Simulation summary

## trigonal SrAlGeH (P3m1, No. 156)
r²SCANh results
net magnetic moment μ: 0.0 μ_B/atom

## GdNiAl2 (Cmcm)
r2SCAN results
net magnetic moment μ: 1.8 μ_B/atom

## tetragonal ThRu₂P₂ (P4/nmm, No. 129)
r2SCAN results
net magnetic moment μ: 0.0 μ_B/atom

## rhombohedral KLi₂As (R-3m, No. 166)
r²SCANh results
net magnetic moment μ: 0.0 μ_B/atom

## cubic Hf₃Ni₄Sb₄ (P-43m, No. 215)
r2SCAN results
net magnetic moment μ: 0.0 μ_B/atom

## CeNb5Ru4 (P4/m)
r2SCAN results
net magnetic moment μ: 0.0 μ_B/atom

## tetragonal K₂HgSnSe₄ (I-42m, No. 121)
HSE06 results
net magnetic moment μ: 0.0 μ_B/atom

## tetragonal BaYTa₂N₅ (P4/mmm, No. 123)
r2SCAN results
net magnetic moment μ: 0.0 μ_B/atom

## Ti4Ta3Os7 (P4/mmm)
PBE results
net magnetic moment μ: 0.0 μ_B/atom

## UTa3C2N2 (P63/mmc)
r2SCAN results
remark: the magnetic order is undecided
net magnetic moment μ: 0.3 μ_B/atom

## orthorhombic Na₅TlSe₄ (I222, No. 23)
HSE06 results
net magnetic moment μ: 0.0 μ_B/atom

## tetragonal lanthanum antimonide (LaSb) (P4/mmm, No. 123)
PBE results
net magnetic moment μ: 0.0 μ_B/atom

## orthorhombic Ca₃In₂P₄ (Pnnm, No. 58)
r2SCAN results
net magnetic moment μ: 0.0 μ_B/atom

## trigonal Y₂SiIBr (P3m1, No. 156)
r2SCAN results
net magnetic moment μ: 0.0 μ_B/atom

## monoclinic Tl₄TiS₄ (Cc, No. 9)
PBE results
net magnetic moment μ: 0.0 μ_B/atom

## orthorhombic KNaSe (Pnma, No. 62)
r2SCAN results
net magnetic moment μ: 0.0 μ_B/atom

## orthorhombic LaCu₄F₁₂ (Immm, No. 71)
r2SCAN results
net magnetic moment μ: 0.0 μ_B/atom

## tetragonal AgPN₂ (I-42d, No. 122)
r2SCAN results
net magnetic moment μ: 0.0 μ_B/atom

## orthorhombic CrSeI (Pmmn, No. 59)
r²SCAN+rVV10 results
remark: the magnetic order is undecided
net magnetic moment μ: 1.0 μ_B/atom

## Cu3SiSe4 (I-42m)
PBE results
net magnetic moment μ: 0.0 μ_B/atom

## cubic NbIrGa (F-43m, No. 216)
PBE results
net magnetic moment μ: 0.0 μ_B/atom

## chalcopyrite beryllium silicon nitride
r²SCANh results
net magnetic moment μ: 0.0 μ_B/atom

## Sb2O3 (Fd-3m)
r2SCAN results
net magnetic moment μ: 0.0 μ_B/atom

## tetragonal KCdInAs₂ (I-4m2, No. 119)
HSEsol results
net magnetic moment μ: 0.0 μ_B/atom

## B1 niobium carbide
PBE results
net magnetic moment μ: 0.0 μ_B/atom

## rhombohedral KNaCa₃Sn₂ (R3m, No. 160)
r2SCAN results
net magnetic moment μ: 0.0 μ_B/atom

## orthorhombic PdTl₂Pb (Cmce, No. 64)
r2SCAN results
net magnetic moment μ: 0.0 μ_B/atom

## tetragonal CrOF (I4₁md, No. 109)
r²SCAN+rVV10 results
net magnetic moment μ: 0.0 μ_B/atom

## cubic ordered Mg₀.₅Cd₀.₅S (P2₁3, No. 198)
r2SCAN results
net magnetic moment μ: 0.0 μ_B/atom

## monoclinic CrTiTaO₆ (Cm, No. 8)
r2SCAN results
net magnetic moment μ: 0.0 μ_B/atom

## tetragonal lithium cyanamide (Li₂CN₂) (I4/mmm, No. 139)
r2SCAN results
net magnetic moment μ: 0.0 μ_B/atom

## TaNiIr (Imm2)
r2SCAN results
net magnetic moment μ: 0.0 μ_B/atom